DFT results

At the r2SCAN meta-GGA level, Dy5Ge3C in P63/mcm shows a product of resistivity and electron mean free path along the least favourable axis of 69.2 ×10⁻¹⁶ Ω m².
According to r2SCAN meta-GGA, orthorhombic Sr2NiIrGa4 in Amm2, No. 38 has a product of resistivity and electron mean free path along the least favourable axis of 27.5 ×10⁻¹⁶ Ω m².